We ran r2SCAN on Dy$_{3}$Co$_{6}$Sn$_{5}$ in Immm, No. 71 and found that its shear modulus G is 56.3 GPa, its Young's modulus is 143 GPa, its Poisson's ratio σ is 0.27, its ρ$_{calc}$ is 9.21 g/cm³, its bulk modulus B is 102 GPa and its Ranganathan–Ostoja-Starzewski anisotropy index is 0.23.